Computed values

We ran HSE06 on r²SCAN geometries on an extra Sr atom in amorphous SiO2 (charge 0, mean over cells' lowest sites) (remark: not checked against measurements; a learned potential made the glass) and found that its solution energy relative to a free Sr atom is -1.94 eV.